| crystal | symmetry | system | functional | remark | result |
|---|---|---|---|---|---|
| BaZn2 | C2/c | r2SCAN structure, axes c < b < a | r²SCAN + SOC + Boltzmann transport with a constant mean free path | the same calculation in r2SCAN missed its lab check; in the main functional it relaxed into a higher symmetry; the mean Hall coefficient's sign depends on the scattering that is assumed | ordinary ⟨RH⟩ (295 K, B → 0, orientation average) -3.94 ×10⁻¹⁰ m³/C |
| α-cristobalite SiO₂(101) with single silanols (one OH per surface Si) at 4.9 per nm² | - | reaction O-Hf(NEt2)3* + H2S → O-Hf(NEt2)2(SH)* + HNEt2 (co-reactant's ligand exchange; following O-H* + Hf(NEt2)4 → O-Hf(NEt2)3* + HNEt2; the grafted Hf is bonded to one O and one OH of the surface), in-plane supercell area 1.63 nm² | transition-state theory on r²SCAN+rVV10 | this method missed its lab check on barriers; a higher saddle may lie on the way; a lower path may exist | log10 of the reaction rate per free site in s⁻¹ from the gas at 1 Torr and 100 °C -2.1; log10 of the reaction rate per free site in s⁻¹ from the gas at 1 Torr and 200 °C -1.0; log10 of the reaction rate per free site in s⁻¹ from the gas at 1 Torr and 300 °C -0.3; log10 of the reaction rate per free site in s⁻¹ from the gas at 1 Torr and 400 °C 0.2; log10(k/s⁻¹) from the adsorbed state at 100 °C 2.6; log10(k/s⁻¹) from the adsorbed state at 200 °C 4.8 |
| O interstitial near the SiO₂/Si₃N₄ interface | - | 1.9 Å into the amorphous SiO2 from interface 1, bonded to 2 Si at charge +2, bonded to 2 Si at charge -2, Fermi level at the VBM of amorphous Si3N4, against O2 molecules | HISS | one site in one model; includes a wider rearrangement of the stack; the defect moves or rebonds away from this site; not checked against measurements | E_f (q = 0) -1.16 eV |
| o-HfO₂ | Pca2₁ | N_O–V_O complex, charge 0, spin 1/2, on the O site with 3 Hf at a mean 2.10 Å and the O site with 4 Hf at a mean 2.18 Å, about C1 symmetry, nucleus: Hf with 5 O at 2.08 to 2.19 Å and 1 N at 2.12 Å, 3.92 Å from the atom with the most spin | HSE | the electron may be partly the host's own | atomic spin population (Voronoi partitioning) 0.161 electrons; s-orbital spin population in the atom's PAW sphere 0.002 electrons; spin-up minus spin-down p occupation in the atom's PAW sphere 0.004 electrons; Nd↑ − Nd↓ in the atom's PAW sphere 0.061 electrons |
| GaAs | F-43m | ordered alloy with Be on 1 of 8 Ga sites, neutral Ga7BeAs8 cell of symmetry F-43m, in tension along [111], other stresses relaxed | r²SCAN | - | lateral strain normal to both the tensile axis and [11̄0] at 1% elongation -0.2 %; lateral strain normal to both the tensile axis and [11̄0] at 2.5% elongation -0.5 %; lateral strain normal to both the tensile axis and [11̄0] at 5% elongation -1.0 %; lateral strain normal to both the tensile axis and [11̄0] at 7.5% elongation -1.4 %; lateral strain normal to both the tensile axis and [11̄0] at 10% elongation -1.6 %; lateral strain normal to both the tensile axis and [11̄0] at 12.5% elongation -1.8 % |
| hydrogenated amorphous silicon, with 10% H (modelled as H12Si108) | - | one CO molecule, at one cell's lowest site, centred 2.21 Å from the nearest atom of the undisturbed glass, closest contact C to H 2.39 Å | PBE0-D3(BJ) on r²SCAN+rVV10 geometries | not checked against measurements; a learned potential made the glass; for the intact gas, which may also react with the glass | insertion energy (from the gas phase, negative when bound) -0.01 eV |
| wurtzite GaN alloyed with Zn and Sn at 16.7% and 16.7% of the cation sites, respectively | - | fully relaxed, single Ga₃₂Zn₈Sn₈N₄₈ SQS, single domain | GGA-PBEsol | not checked against measurements; the gap is narrow, which makes responses unsure | e33 piezoelectric coefficient 0.90 C m⁻²; e31 piezoelectric coefficient -0.48 C m⁻²; e15 piezoelectric coefficient -0.32 C m⁻²; effective piezoelectric stress coefficient e31,f of a clamped film -0.74 C m⁻² |
| CH₃CN adsorbed on the Al/Ni-terminated NiAl(110) surface | - | - | detailed balance with unit sticking on optB88-vdW//rev-vdW-DF2 | the same calculation in rev-vdW-DF2 missed its lab check on binding energies | log10(kd/s⁻¹) for desorption at 200 °C 5.9; log10(kd/s⁻¹) for desorption at 300 °C 7.8; log10(kd/s⁻¹) for desorption at 400 °C 9.1 |
| amorphous indium gallium zinc oxide with an atomic ratio of In:Ga:Zn = 1:3:2 | - | Ga atom (bonded to 5 O; to 4 O without the defect; 3.46 Å from the defect) at an O vacancy (charge +2; the missing O was bonded to 1 In and 2 Ga; nearest metals Ga at 2.2 Å, In at 2.6 Å, Ga at 3.0 Å, Zn at 3.4 Å and In at 3.5 Å) | r²SCAN | such values missed their lab check; a learned potential made the glass; includes a lasting rearrangement of the glass | C_Q (e²qQ/h) of ⁷¹Ga 12.4 MHz; quadrupolar asymmetry parameter ηQ 0.29 |
| diamond cubic Si | - | Mnᵢ, charge 0, spin 3/2, about C3v symmetry, nucleus: Si with 4 Si at 2.35 to 2.36 Å, 5.94 Å from the atom with the most spin, mean of 3 alike | PBEsol on HSE06 geometries | the isotropic part lacks core polarization | ²⁹Si isotropic hyperfine coupling constant 2.73 MHz; anisotropic ²⁹Si hyperfine constant b (A∥ = a + 2b) -0.28 MHz |
| adsorbed gold atom on a freestanding β-Sb monolayer | - | - | HSE | - | preferred charge state when the Fermi level lies at the middle of the band gap 0.00 e; maximum stable charge state 1 e; minimum stable charge state -1 e |
| ZrO₂ in the polar orthorhombic Pca2_1 structure doped with Sn at 3.12% of cation sites and containing uncompensated O vacancies at 1.56% of O sites | - | zero stress, single Zr₃₁SnO₆₃ SQS, single domain, axis 1 ∥ long axis, axis 3 ∥ P (fluorite reference) | r²SCAN+rVV10 | not checked against measurements | elastic stiffness constant C11 356 GPa; elastic stiffness constant C22 362 GPa; elastic stiffness constant C33 360 GPa; elastic stiffness constant C23 119 GPa; elastic stiffness constant C13 101 GPa; elastic stiffness constant C12 133 GPa |
| the reaction TaCp(CO)4(g) + 2 SiH3CH3(g) → TaSi2(s) + 7/3 CH3CCH(g) + 4 CO(g) + 23/6 H2(g) | - | - | r²SCAN+rVV10//rev-vdW-DF2 | this method missed its lab check, putting depositions too far uphill | electronic energy change of the reaction, ΔE 7.53 eV; reaction Gibbs energy at 200 °C with all gaseous species at partial pressures of 1 bar 2.25 eV; reaction Gibbs energy at 300 °C with all gaseous species at partial pressures of 1 bar 1.28 eV; reaction Gibbs energy at 400 °C with all gaseous species at partial pressures of 1 bar 0.31 eV |
| N_O defect in a-In-Zn-O (In/Zn = 1/1) | - | O site with Zn–O = 1.97 Å and In–O = 2.17, 2.17, 2.22 Å before defect formation, EF = E_CBM, chemical potentials from ½N₂ and ½O₂ | HISS | a learned potential made the glass; not checked against measurements, and a related check on crystals missed; one site in one model | E_f (q = +1) 5.99 eV; E_f (q = -1) 4.24 eV |
| bare amorphous InGaZnO4 | - | surface Zn atom (bonded to 3 O, and to Cl of the adsorbate; 1.7 Å below the adsorbate-free surface's top heavy atom) beside intact adsorbed AlCl3, coverage 0.86 per nm² | r²SCAN ΔSCF on r²SCAN+rVV10 geometries | its lab check passed, but had no case like this; one small patch, and a learned potential made the glass; its calibration, in a metal, may not carry over | Zn 2p3/2 core ionization energy (relative to the vacuum level of the surface with no adsorbate, calibrated using one experimental peak) 1027.69 eV |
| nitrided SiO₂ on the (0001) and (000-1) faces of 4H-SiC | - | Si atom (bonded to 4 C at 1.85 to 1.91 Å; 4.8 Å from the defect's centre; 5.8 Å into the 4H-SiC from the interface at the Si face (0001) of 4H-SiC) at interstitial H (charge -1; 2.5 Å into the 4H-SiC from the interface at the Si face (0001) of 4H-SiC) in a stack | r²SCAN ΔSCF on HSE06 geometries | atoms' shifts narrowly missed their lab check; one small model of the interface; the frozen core made Si's shifts 12% too large in test molecules | Si 2p chemical shift relative to the same atom in the absence of the defect -0.38 eV |
| a-Ga-Zn-O (cation ratio Ga:Zn = 1:1) | - | Zn atom (bonded to 4 O; 2.42 Å from the defect) at an O vacancy holding one H (charge -1; as H on metal; the missing O was bonded to 1 Ga and 3 Zn; nearest metals Ga at 1.5 Å, Zn at 1.7 Å, Zn at 1.8 Å, Zn at 2.0 Å and Ga at 3.3 Å) | HSE06 on r²SCAN geometries | such values missed their lab check; a learned potential made the glass; metals trap two of the electrons, and in HSE06 such forms are almost never as stable as charge +1 | C_Q (e²qQ/h) of ⁶⁷Zn 20.8 MHz |
| He–Co pair (neutral atoms, isolated) | - | lowest state found, impact parameter b = 0, vs. Ecm | scalar-relativistic CCSD(T) | not checked against measurements; less sure, as one determinant describes the pair poorly | minimum interatomic separation R_min in a collision at 1 eV 1.739 angstrom |
| Si0.5Ge0.5(100)-(2×1), with one H on each dimer atom, after adsorbing 0.8 HCl per nm² | - | removal of one surface atom as SiH2(g), 1.23 nm² cell | HSE06//r²SCAN+rVV10 | not checked against measurements; a rebuilt layer, which a real surface needn't reach; an upper bound; one random arrangement of the alloy | lowest removal energy found among the sites, with any ligands supplied by the surface 4.67 eV |
| gas-phase reaction Li(NEtMe) → Li(NHMe) + C2H4 | - | - | ωB97M(2)//PBE0-D3(BJ) | not checked against measurements | 298 K reaction enthalpy 88.6 kJ/mol |
| gaseous Al(CF3)Cl2⁺ | - | doublet, cation of: dichloro(trifluoromethyl)aluminium | ωB97X-D3(BJ) | - | Hirshfeld partial charge on aluminum 0.74 e; total Hirshfeld charge of the CF₃ fragment 0.31 e; charge on each chlorine atom by Hirshfeld partitioning -0.03 e; net Hirshfeld spin population at the Al site 0.14; Hirshfeld ρ_spin(CF3) 0.77; integrated spin density on each Cl atom (Hirshfeld partitioning) 0.05 |
| reaction Co(Me-amd)* → Co(CH3NC(CH3)NCH2)* + H* on Al/Co-terminated CoAl(110) | - | Me-amd: N,N'-dimethylacetamidinate | RPBE//rev-vdW-DF2 | this method puts whole depositions too far uphill; the program warned about an electronic state | ΔrE for separately adsorbed species -0.66 eV |
| amorphous indium gallium zinc oxide with an atomic ratio of In:Ga:Zn = 3:1:1 | - | Ga atom (with a share of the trapped electrons; neighbours O at 1.85, 1.86 and 1.90 Å; nearest metal Ga at 2.34 Å; 5.69 Å from the defect) at interstitial H (charge -1; as a hydroxyl; nearest metals Ga at 2.5 Å, In at 2.7 Å, In at 3.0 Å, In at 3.0 Å and In at 3.3 Å) | r²SCAN | such values missed their lab check; a learned potential made the glass; it may ionize in a larger cell; metals trap two of the electrons, and in HSE06 such forms are almost never as stable as charge +1; includes a lasting rearrangement of the glass; the sign means little, as η is near 1 | C_Q (e²qQ/h) of ⁷¹Ga -11.9 MHz; quadrupolar asymmetry parameter ηQ 0.93 |
| electron-induced loss of a singly charged chlorine cation from gas-phase GeCl(OH) leaving neutral Ge(OH) and 2 free electrons | - | - | r²SCAN-D4//ωB97X-D3(BJ) | not checked against measurements | thermodynamic threshold energy at 0 K 17.36 eV |